Computed values

1. GeHf2O16SiTi4 (space group #23): PBE ΔE_mix vs. C222 HfTi2GeO8 and C222 HfTi2SiO8 -0.602 meV/atom